Calculated properties

Calculations on vacancy-ordered double perovskite Rb2SnBr6 (Fm-3m) with r2SCAN+rVV10 yield a reaction energy for loss of bromine as a solid of 0.97 eV per atom and a first-step mass loss due to Br release of 20.8 %.